With PBEsol on HSE06 geometries, we obtain for interstitial H (charge +1; 2.4 Å into the amorphous SiO2 from the interface at the N face (000-1) of GaN; nearest its centre are H at 0.0 Å, O at 1.0 Å and O at 1.4 Å) in a stack of SiO2 on polar GaN surfaces (remark: atoms' shifts narrowly missed their lab check; one small model of the interface) an initial-state shift in the 1s binding energy of one nitrogen atom caused by the defect centered 3.5 Å away of 0.68 eV, an initial-state shift in the 1s binding energy of one nitrogen atom caused by the defect centered 3.6 Å away of 0.67 eV, an initial-state shift in the 2p binding energy of one gallium atom caused by the defect centered 3.6 Å away of 0.59 eV and an initial-state shift in the 1s binding energy of one oxygen atom caused by the defect centered 3.6 Å away of 0.59 eV. Calculations on the dissociation of gaseous Zr(SiH3)4⁻ into Zr(SiH3)3 and SiH3⁻ with ωB97M-V//ωB97X-D3(BJ) (remark: not checked against measurements) yield a 0 K dissociation energy of 3.47 eV. With DFT-PBEsol, we obtain for NiSi (MnP-type), (101) twin boundary, Cl on Ni site (one solute per 1.01 nm² of boundary area) (remark: not checked against measurements; the solute relaxes over 1 Å off that site) a min E_seg vs. substitutional solute in bulk NiSi (E_seg < 0: segregation favored) of -2.53 eV. Calculations on the H_i-O_i complex in m-ZrO2 (charge 0, spin 1/2, about C1 symmetry, nucleus: Zr with 8 O at 2.06 to 2.36 Å, 4.26 Å from the atom with the most spin) with PBEsol on HSE06 geometries (remark: this charge is never the stable one; the isotropic part lacks core polarization) yield a ⁹¹Zr anisotropic hyperfine coupling constant b (A∥ = a + 2b) of -2.43 MHz. Calculations on the reaction MoOBr4* → MoOBr3* + Br* on Si-terminated hexagonal MoSi2(10-11) with rev-vdW-DF2 (remark: this method missed its lab check; the surface itself rearranges) yield an E_a from the adsorbed reactant of 0.07 eV and a transition-state level on the energy profile, with the gas-phase reactant as zero of -3.39 eV. With LAK on r2SCAN geometries, we obtain for a Ga atom (bonded to 4 O at 1.81 to 1.89 Å) in non-crystalline In–Ga–Zn oxide with [In]:[Ga]:[Zn] = 1:2:1 (sample 1, generated by quenching, no defect introduced) (remark: such values missed their lab check; a learned potential made the glass) a ⁷¹Ga quadrupole coupling C_Q (eQV_zz/h) of 22.1 MHz. With DFT-r2SCAN, we obtain for an In atom (neighbours O at 2.09, 2.11, 2.17, 2.18 and 2.24 Å; nearest metal Ga at 3.10 Å; 2.15 Å from the defect) at an O vacancy (charge +1; the missing O was bonded to 1 In and 2 Ga; nearest metals Ga at 1.8 Å, Ga at 2.0 Å, In at 2.1 Å, Ga at 3.6 Å and Ga at 3.6 Å) in amorphous InGaO_x (In/Ga = 1/5) (remark: not checked against measurements; a learned potential made the glass; this method's Ga and In couplings were 30 to 70% too small in two measured radicals; the isotropic part lacks core polarization; this form is never the stable one in HSE06) an isotropic hyperfine constant A_iso of ¹¹⁵In of 523 MHz, a ¹¹⁵In HFCC (smallest-magnitude principal component) of 499 MHz, a ¹¹⁵In A-tensor principal value (middle by absolute value) of 502 MHz and an A_max(¹¹⁵In) (hyperfine principal value of largest magnitude) of 569 MHz. With harmonic transition-state theory on rev-vdW-DF2, we obtain for the reaction HN(CH3)2* → N(CH3)2* + H* on Si-terminated IrSi(011) (axes b < a < c) (remark: this method missed its lab check on barriers) a decadic logarithm of the forward rate coefficient in s⁻¹ at 200 °C of 6.9, a decadic logarithm of the forward rate coefficient in s⁻¹ at 300 °C of 8.0, a decadic logarithm of the forward rate coefficient in s⁻¹ at 400 °C of 8.8, a log10 of the reverse reaction rate per site in s⁻¹ at unit coverages and 300 °C of 7.5 and a log10 of the reaction probability per incident gas molecule at 300 °C of 0.0. Calculations on lone manganese adatom on suspended monolayer 1H-WS2 with one oxygen dopant replacing an S atom of the upper face (landing site for approach from below) with r2SCAN+rVV10 yield a Bader charge of Mn of 0.74 e, a Hirshfeld spin moment of Mn of 5.33 μ_B, a total magnetisation of 5 μ_B, a shortest Mn-S distance of 2.52 Å and a shortest Mn-W distance of 3.23 Å. Calculations on the reaction H2O* → OH* + H* on Si-terminated PtSi(011) (axes b < a < c) with harmonic transition-state theory on rev-vdW-DF2 (remark: this method missed its lab check on barriers) yield a decadic logarithm of the forward rate coefficient in s⁻¹ at 200 °C of 10.4, a decadic logarithm of the forward rate coefficient in s⁻¹ at 300 °C of 10.7, a decadic logarithm of the forward rate coefficient in s⁻¹ at 400 °C of 10.9, a log10 of the reverse reaction rate per site in s⁻¹ at unit coverages and 300 °C of -3.7 and a log10 of the reaction probability per incident gas molecule at 300 °C of -0.6. Calculations on Mg_Al at the 180° (21-30) domain wall in wurtzite AlN (-2% biaxial basal-plane strain, IDB* whose step shifts kinks spaced 2½ cells apart, defect in charge state -1, 81 Å² of boundary per defect) with PBEsol on r2SCAN+rVV10 geometries (remark: not checked against measurements) yield a barrier to domain-wall motion in the defect-free reference, same wall area of 1.161 eV. Calculations on monoclinic ZrO2, space group P21/c, doped with thulium (18.8% of cation sites) and containing 4.69% compensating oxygen vacancies (fully relaxed, single Zr26Tm6O61 SQS) with DFT-HSE06 (remark: the monoclinic phase is strongly distorted) yield a mean static dielectric constant at fixed strain of 19.5, a smallest eigenvalue of the static ε_r tensor at zero strain change of 17.4, an intermediate principal static κ at fixed strain of 20.0 and a largest eigenvalue of the static dielectric tensor at fixed strain of 21.2. Calculations on the gas-phase reaction [TiEt4]2 → 2 TiEt4 with r2SCAN-D4//PBE0-D3(BJ) (remark: not checked against measurements; the dimer is a loose pair) yield a reaction enthalpy for dissociation at 298 K of 18.5 kJ mol⁻¹. With r2SCAN ΔSCF on r2SCAN+rVV10 geometries, we obtain for a surface Ti atom (bonded to 5 N, and to N of the adsorbate; 0.1 Å below the adsorbate-free surface's top heavy atom) beside intact adsorbed 1,2,4-triazole on clean TiN(100) (coverage = 0.86/nm2) (remark: its lab check passed, but had no case like this; its calibration, in a metal, may not carry over) an E_B(Ti 2p3/2) (E_F = 0, calibrated to one experimental line) of 454.84 eV. Calculations on an H atom (neighbours Ga at 1.56 Å (which has 4 O); nearest O at 2.55 and 2.58 Å) at interstitial H (charge -1; as H on metal; nearest metals Ga at 1.6 Å, Ga at 2.5 Å, Ga at 2.8 Å, Ga at 3.0 Å and Ga at 3.3 Å) in amorphous Ga-Zn oxide (Ga:Zn = 5:1) with LAK on r2SCAN geometries (remark: such values missed their lab check, which had only other elements; a learned potential made the glass; usually not the lowest form at this charge) yield a ²H C_Q of 0.075 MHz and an asymmetry parameter η of the electric field gradient tensor of 0.09. With r2SCAN+rVV10, we obtain for Mo(CO)6 adsorbed on a full inhibitor layer of butylamine (bound by BuNH2 → C4H11N*; 1.7 per nm²) on a-Si3N4 slab terminated by NH2 (4.3 nm⁻²) and NH (4.3 nm⁻²) (cell footprint 1.16 nm²) (remark: not checked against measurements; one patch of a glass that a learned potential made; the slab has a lower form) an energy change on adsorption of the intact molecule (negative if bound) of -0.58 eV. With r2SCAN + defect scattering theory, we obtain for the Pt_Cu defect in Cu (No. 225) (remark: spin-orbit coupling would change it) a residual resistivity per atomic percent in the dilute limit of 1.60 μΩ cm per at.%. With scalar-relativistic r2SCAN, we obtain for an isolated system of one neutral aluminum atom and one neutral selenium atom (lowest unrestricted SCF solution located) a net number of unpaired electrons at 1.2 Å of 1, a net number of unpaired electrons at 1.3 Å of 1, a net number of unpaired electrons at 1.4 Å of 1, a net number of unpaired electrons at 1.5 Å of 1, a net number of unpaired electrons at 1.6 Å of 1 and a net number of unpaired electrons at 1.8 Å of 1. With HSE06 on r2SCAN geometries, we obtain for an In atom (neighbours O at 2.04, 2.05, 2.16, 2.33, 2.40 and 2.56 Å; nearest metal Ga at 2.96 Å; 2.49 Å from the defect) at interstitial H (charge 0; as H on metal; nearest metals Zn at 1.7 Å, In at 2.3 Å, In at 2.5 Å, In at 3.1 Å and Zn at 3.2 Å) in amorphous In-Ga-Zn oxide (In:Ga:Zn = 5:1:6) (remark: a learned potential made the glass; the structure isn't a minimum in HSE06; this method's Ga and In couplings were 30 to 70% too small in two measured radicals; the isotropic part lacks core polarization; this form is never the stable one in HSE06) an isotropic hyperfine constant A_iso of ¹¹⁵In of -82.4 MHz, a ¹¹⁵In HFCC (smallest-magnitude principal component) of -81.0 MHz, a ¹¹⁵In A-tensor principal value (middle by absolute value) of -82.4 MHz and an A_max(¹¹⁵In) (hyperfine principal value of largest magnitude) of -83.9 MHz. Calculations on an O atom (bonded to 2 Ga and 1 Zn; 3.04 Å from the defect) at an O vacancy holding one H (charge -1; as H on metal; the missing O was bonded to 3 Ga; nearest metals Ga at 1.8 Å, Ga at 2.4 Å, Ga at 2.5 Å, Ga at 2.6 Å and Zn at 3.0 Å) in amorphous GaZnO_x (Ga/Zn = 2/1) with HSE06 on r2SCAN geometries (remark: such values missed their lab check; a learned potential made the glass; metals trap two of the electrons, and in HSE06 such forms are almost never as stable as charge +1) yield a NQCC C_Q for ¹⁷O of 6.31 MHz. Calculations on an O atom (bonded to 2 In and 1 Ga; 2.89 Å from the defect) at an O vacancy (charge +2; the missing O was bonded to 3 In and 1 Ga; nearest metals Ga at 2.2 Å, In at 2.3 Å, In at 2.4 Å, In at 2.5 Å and Zn at 3.2 Å) in non-crystalline In–Ga–Zn oxide with [In]:[Ga]:[Zn] = 3:1:2 with DFT-r2SCAN (remark: not checked against measurements; a learned potential made the glass; without the cell's charged background, about 0.2 eV higher per unit of positive charge; with the core hole its sign may differ) yield an initial-state O 1s core-level binding energy shift relative to the O average in the defect-free film of 0.46 eV and a ΔE_B(O 1s, initial state) with respect to the same site in the defect-free cell of 0.35 eV. Calculations on a free-standing 4.12 nm thick (0001) film of C1 W1 (No. 187) (conduction along [11-20] at 300 K, 29 layers of atoms, each face ending in tungsten) with DFT-r2SCAN (remark: not checked against measurements) yield a G_ball/W of 15.5 G₀/nm, a ballistic conductance per unit area of 0.292 ×10¹⁵ S/m², a bulk-normalized ballistic conductance per area of 1.10 and a conductivity relative to bulk at the same constant relaxation time of 1.08. Calculations on the gas-phase reaction SiF3(OAc) → SiF3 + OAc with a collision-limit estimate on ωB97M(2)//PBE0-D3(BJ) (remark: not checked against measurements) yield an upper-limit estimate of log10(k_∞ / s⁻¹) at T = 200 °C of -38.1, an upper-limit estimate of log10(k_∞ / s⁻¹) at T = 300 °C of -28.0 and an upper-limit estimate of log10(k_∞ / s⁻¹) at T = 400 °C of -20.9. With r2SCAN+rVV10, we obtain for S-covered Ni(111) at a coverage of 19.2 S atoms/nm², starting from the clean surface (simulation cell with a 0.62 nm² cross-section parallel to the surface) (remark: a rebuilt layer, which a real surface needn't reach; from a provisional projection; its electronic state is in doubt) an ICOHP_avg before modification (unbroken backbonds to Ni neighbors, lifted surface Ni coordinated to 3 added S) of -1.15 eV and an average ICOHP per intact back bond to Ni on the modified surface (raised surface Ni coordinated by 3 added S) of -0.64 eV. Calculations on an O atom (in C5CrO5; bonded to C, and to Ru of the surface; one of 2 alike) of reacted Cr(CO)6 (split into C5CrO5 (on Ru) and CO (on Ru)) on Ru(0001) surface with a 1/4 ML p(2×2) oxygen adlayer in hcp hollow sites (coverage = 0.99/nm2) with RPBE ΔSCF on r2SCAN+rVV10 geometries (remark: its lab check passed, but had no case like this; other products may be lower) yield an E_B(O 1s) (E_F = 0, calibrated to one experimental line) of 531.27 eV. With DFT (LDA), we obtain for t-phase (P42/nmc) ZrO2 with La and Ge dopants on 12.5% and 6.25% of the cation sites and compensating vacancies on 3.12% of the O sublattice (fully relaxed, single Zr26La4Ge2O62 SQS) (remark: not checked against measurements; the tetragonal cell is distorted, and is tetragonal only on average) a smallest of the three pseudocubic lattice parameters of 5.088 Å, an intermediate pseudocubic lattice parameter of 5.129 Å and a longest pseudocubic lattice parameter of 5.139 Å. Calculations on the HF-assisted reaction of H2O with Si(OSiH3)3-F (a fluorinated SiO2 model cluster) that breaks the Si-F bond in aqueous solution (1 M etchant, 3 more waters treated explicitly, associative channel) with DLPNO-CCSD(T)/CBS//B3LYP-D4 plus ωB97M-V/SMD solvation (remark: this method missed its lab check; the change with temperature is unreliable) yield a log10 k (Eyring, per bond, k in s⁻¹, 80 °C, 1 M etchant) of -3.6. Calculations on an isolated system of one neutral sulfur atom and one neutral indium atom (lowest unrestricted SCF solution located) with scalar-relativistic r2SCAN yield a net number of unpaired electrons at 0.25 Å of 1, a net number of unpaired electrons at 0.3 Å of 1, a net number of unpaired electrons at 0.35 Å of 1, a net number of unpaired electrons at 0.4 Å of 3, a net number of unpaired electrons at 0.5 Å of 1 and a net number of unpaired electrons at 0.6 Å of 1. With CCSD(T)//ωB97X-D3(BJ), we obtain for the gas-phase dissociative ionization e⁻ + Ru(CO)(CNMe) → Ru(CNMe) + CO⁺ + 2 e⁻ (CNMe: methyl isocyanide) (remark: not checked against measurements; some of this molecule's thresholds have a large triples correction; a ground state's spin is unsure) a reaction threshold energy from thermochemistry at 0 K of 16.14 eV. With rev-vdW-DF2, we obtain for the dissociation of Al(CH3CH(CH2)CH3)3Cl* into Al(CH3CH(CH2)CH3)3* and Cl* on Al-terminated γ-TiAl(110) a transition-state Al–Cl bond length for the bond being broken of 4.32 Å, a ν_imag of the transition state (magnitude, slab frozen) of 47 cm⁻¹, a transition-state net Bader charge of the adsorbate of -1.02 e and a ΔE_ZPE‡ for the forward reaction of -0.03 eV. Calculations on the reaction in water in which the HO2⁻ anion oxidizes the Si–H bond of SiHF2-H (multistep oxidation in 1 M etchant with 3 extra explicit solvent waters) with ωB97M-V/C-PCM//B3LYP-D4 (remark: this method missed its lab check) yield a ΔG of adduct intermediate IM4 with respect to the separate reactants at 25 °C of -57.9 kJ mol⁻¹ and a ΔG of the product complex vs. separated reactants (25 °C) of -510.8 kJ mol⁻¹. With ωB97X-D3(BJ), we obtain for the transition state of the gas-phase oxidative addition Rh(EtCp) + H2 → RhH2(EtCp) (triplet-state reaction, step 2 out of 2) a breaking H–H bond length of 2.04 Å, a Mayer bond index of the scissile H–H bond of 0.05, a bond distance d_Rh–H of the shorter bond created by the reaction of 1.56 Å, a Mayer bond order of the shorter Rh-H bond formed in the reaction of 0.93, a bond distance d_Rh–H of the longer bond created by the reaction of 1.60 Å and a Mayer bond order of the longer Rh-H bond formed in the reaction of 0.91.